Within SG4, SnZn5Ca3Li3 [Imm2] is found to have a volume of 20.5 Å³/atom.

Fe2GeO5 [Cmcm] was studied in rigid-ion Morse (force field), where its volume equals 10.6 Å³/atom.

La2SnO [P4/nmm] was studied in r²SCAN+D3(BJ), where its volume equals 26.3 Å³/atom.

Within r2SCAN, Co2Fe3Mn [Cmmm] is found to have a volume of 11.7 Å³/atom.